Simulation summary

HSE06 run on Ge, W(Ge) defect, at the measured lattice, charge 0, spin 1, about Td symmetry, nucleus: Ge with 4 Ge at 2.45 Å, 4.03 Å from the atom with the most spin, mean of 12 alike finished: net spin within the atom's Voronoi cell = 0.014 electrons, s contribution to the site's PAW-sphere spin magnetisation = 0.004 electrons, PAW-sphere p spin population of the atom = 0.007 electrons
HSE06 on r2SCAN geometries run on amorphous oxide of Ga and Zn in the atomic ratio 1:1, Ga atom (bonded to 4 O; 3.97 Å from the defect) at interstitial H (charge +1; as a hydroxyl; nearest metals Ga at 2.4 Å, Zn at 2.7 Å, Ga at 2.8 Å, Zn at 2.8 Å and Ga at 3.4 Å) (remark: such values missed their lab check; a learned potential made the glass) finished: nuclear quadrupole coupling constant C_Q of ⁷¹Ga = -9.3 MHz
HSE06 run on rutile GeO2, V(Ge) defect, spin magnetic moments of 2 and 1 μB in charge states 0 and -1, respectively (remark: the same atoms are lower as another defect; such barriers missed their lab check, and real ones can be far lower) finished: classical electron-capture energy barrier from the crossing of the configuration-coordinate curves, initial charge 0 = 0.09 eV, Marcus activation energy for electron capture by the defect in charge state 0 = 0.16 eV, classical barrier for hole capture at charge state -1 (configuration-coordinate diagram) = 0.15 eV, nonradiative hole capture barrier in the Marcus approximation, charge state -1 before capture = 0.05 eV
r2SCAN with spin–orbit coupling run on AlLuSi [No. 63] (remark: not checked against measurements) finished: ballistic-limit conductance per cross-sectional area, current crossing the (001) plane = 0.367 ×10¹⁵ S/m², ballistic-limit conductance per cross-sectional area, current crossing the (100) plane = 0.526 ×10¹⁵ S/m², ballistic-limit conductance per cross-sectional area, current crossing the (010) plane = 0.286 ×10¹⁵ S/m², ballistic-limit conductance per cross-sectional area, current crossing the (110) plane = 0.499 ×10¹⁵ S/m², ballistic-limit conductance per cross-sectional area, current crossing the (101) plane = 0.470 ×10¹⁵ S/m², ballistic-limit conductance per cross-sectional area, current crossing the (011) plane = 0.361 ×10¹⁵ S/m²